DFT results

According to r2SCAN+rVV10, from the Fermi surface, Sn2MoS2 in P-6m2 has an average unscreened plasma frequency of 5.70 eV. According to DFT-r2SCAN, B1 H1 Ti1 in R-3m has an electrical resistivity of a square nanowire 8 nm wide at 300 K (r2SCAN) of 29.2 μΩ·cm. According to r2SCAN+rVV10, Cs1 Li1 S1 in P4/nmm has a total magnetic moment per atom of 0.00 μ_B/atom. At the r2SCAN+rVV10 level, Pr4 Pt5 Sr1 in Cmcm shows a formation energy of -1.10 eV atom⁻¹. At the r2SCAN, for one domain at 0 K level, Cs1 Nb1 O6 W1 in Cc shows a magnitude of the longitudinal piezoelectric coefficient d33 along c of 24.2 pC/N. According to HSE06 with spin-orbit coupling, TlBiTe2 in R-3m has a HSE06+SOC band gap of 0.06 eV, a signed inversion gap at the HSE06 level (positive if normal, negative if inverted) of -0.29 eV and a HSE06 topological band gap of 0.06 eV. At the DFT-r2SCAN level, Br4 Cs1 H1 in Cm shows a theoretical energy band gap of 2.48 eV. According to r2SCAN+rVV10, Cs2 Pt1 Se2 in Immm has a dn_avg/dP of 23.27 10⁻³ per GPa, a highest photoelastic stress coefficient of 33.1 per TPa, a maximum acousto-optical figure of merit n⁶p²/(ρv³) for longitudinal sound waves of 47.89 10⁻¹⁵ s³/kg and a highest value of the Brillouin figure n⁷p²/(ρv) of 812.3 10⁻⁹ m² s/kg.